MoFePtNi in I-4m2, (100) surface plane, 7.2 Å film
functional: BEEF-vdW
remark: doubtful
work function: 4.83 eV

In3Se2S2 in C2/m, (001) surface plane, 13.3 Å film
functional: r2SCAN
surface energy γ: 0.26 J m-2

Ir2Co3 in I4/mmm, nickel substituting for iridium, 1 in 10
functional: HSE06
max. atomic spin moment m_s: 2.258 μB

VW2GeSi5 in Fmm2, (100) surface, 9.0 Å film
functional: HISS
work function: 4.26 eV

BaLa5Sb6 in C2/m, potassium substituting for lanthanum (site 3 of 3), 1 in 15
functional: SevenNet-0 (machine-learned potential)
energy of substitution: 2.51 eV

BaPd6Ge4 in P-6m2
functional: LDA
DOS within ~0.4 eV of E_F: 0.438 states/eV per atom

ordered NbAs0.375P0.625 in Amm2, oxygen substituting for phosphorus (site 4 of 4), 1 in 10
functional: PBEsol
energy of substitution: -0.06 eV

SrPtZn in P4/nmm, neutral antisite strontium on the zinc sublattice, 24-atom cell, from the pure elements
functional: r2SCAN
ΔE_f: 1.12 eV

Zr2CrIr2CuAl2 in P-4m2, manganese substituting for iridium (site 2 of 2), 1 in 8
functional: r2SCAN
remark: doubtful
DOS within ~0.4 eV of E_F: 0.351 states/eV per atom
spin polarization around the Fermi energy: 40.85 %
net spin magnetisation per cell: 10.06 μB
max. atomic spin moment m_s: 3.294 μB

InGaAl4As6 in P3m1, neutral antisite arsenic on the indium sublattice, 48-atom cell, from the pure elements
functional: r2SCAN
ΔE_f: 1.70 eV

Lu3ScC2F4 in Cm
functional: HSE06
Debye characteristic temperature from elastic data: 379.3 K

NiAg5Cu6Sn4 in Pm, neutral missing tin atom (next to 8 Ag and 4 Cu), 32-atom cell, from the pure elements
functional: LDA
remark: doubtful: it includes the strain energy of another functional's geometry
ΔE_f: 1.28 eV

Ba2CoMoO6 in Fm-3m, niobium substituting for molybdenum, 1 in 4
functional: r2SCAN
DOS within ~0.4 eV of E_F: 0.274 states/eV per atom
spin polarization around the Fermi energy: -99.74 %
net spin magnetisation per cell: 13 μB
max. atomic spin moment m_s: 2.834 μB

NbCuSn in Pnma, (010) surface plane, 7.8 Å film
functional: r2SCAN+D3(BJ)-ATM
DOS within ~0.2 eV of E_F: 0.509 states/eV per atom

Hg2As3Br in C2/c
functional: MACE-MPA-0 (machine-learned potential)
volume per atom: 27.7 Å^3/atom

Ta5AlSi2 in Fmmm, indium substituting for aluminum, 1 in 4
functional: PBEsol
DOS within ~0.4 eV of E_F: 0.301 states/eV per atom

HfNi2Ru4Zn in Amm2
functional: r2SCAN+rVV10
volume per atom: 13.5 Å^3/atom

CuGe4 in P3121
functional: LDA
DOS within ~0.4 eV of E_F: 0.407 states/eV per atom

NpP (neptunium monophosphide) in Fm-3m, selenium substituting for phosphorus, 12.5% Se
functional: PBEsol
cell parameter a: 5.547 Å
avg. dopant–NN distance (6 neighbors): 2.817 Å
change in average atomic volume: 1.404 %

RbInBiH in R3m
functional: r2SCAN
cell parameter a: 4.713 Å
lattice constant c: 20.22 Å

Hf6PtAl2 in P-62m
functional: vdW-DF3-opt1
DOS within ~0.4 eV of E_F: 0.880 states/eV per atom

K2PtSb2 in Cmcm, (100) surface plane, 10.3 Å film
functional: r2SCAN
average nearest-neighbor distance: 2.918 Å
slab thickness d between the centres of the outermost atoms: 9.695 Å
shortest interatomic distance: 2.650 Å

Mn4AlC2As in P-6m2
functional: PBEsol
total magnetic moment per atom: 0.79 μB/atom

In4GaAl3N8 in Cm, neutral missing aluminum atom (site 2 of 3), 32-atom cell, from the pure elements
functional: LDA
remark: doubtful: it includes the strain energy of another functional's geometry
ΔE_f: 8.93 eV